DFT results

crystal	space group	case	functional	result	expt.
LiK2BiBr6	#146	-	PBEsol	lowest optical phonon at the zone centre (negative if imaginary) 27.36 cm⁻¹; mean electronic relative permittivity 3.827; long-wavelength refractive index (mean over directions) 1.956; birefringence (extraordinary less ordinary index) 0.013	-
TiPtRu2	#123	-	PBEsol	elastic constant C13 217.6 GPa; elastic constant C33 391.8 GPa; elastic constant C44 204.4 GPa; Drude plasma energy (mean over directions) 6.434 eV; Drude plasma energy (in the basal plane) 6.546 eV; Drude plasma energy (along c) 6.205 eV	-
Zr2AgAl	#123	-	PBEsol	volume 18.8 Å³ per atom	-
Cu2ScAlS4	I-42m	-	PBEsol	elastic constant C33 95.42 GPa; elastic constant C44 20.41 GPa; Poisson's ratio (Hill average) 0.408	-
MgCd3Zn2Se6	P1	-	vdW-DF2	computed band gap 0.51 eV	-
NbO2	P42/mnm	on the lattice of TiO2	AM05	computed band gap 0.00 eV	unstrained NbO2 (I41/a): band gap 0.88 eV
In2Al2NP3	#38	-4.5% isotropic strain within the (001) plane	r2SCAN	lowest optical phonon at the zone centre (negative if imaginary) 45.41 cm⁻¹	-
Mg3Zn2Te5	#119	-	PET-OMat-S (machine-learned potential)	lowest optical phonon at the zone centre (negative if imaginary) 33.20 cm⁻¹	-
Rb2AuBr	Fm-3m	-	HSEsol	mean electron mass 0.46 electron masses	-
YNbO4	I41/amd	-	PET-MAD-S 1.6 (machine-learned potential)	elastic constant C44 34.39 GPa; highest zone-centre vibration of the computed cell 890.7 cm⁻¹; Poisson's ratio (Hill average) 0.345; longitudinal speed of sound in a polycrystal 6.411 km/s; transverse speed of sound in a polycrystal 3.118 km/s; elastic Debye temperature 427.2 K	-
HgGa4P4Se	#160	+1.5% isotropic strain within the (0001) plane	HSE06	lattice constant a 3.974 Å; lattice constant c 48.95 Å; density 5.077 g/cm³; mean distance to the nearest neighbour 2.394 Å; shortest distance from Hg to its first shell of neighbours 2.447 Å; longest distance from Hg to its first shell of neighbours 2.670 Å	-
Zr2ZnC	#166	-	r2SCAN	energy of formation -0.68 eV per atom	-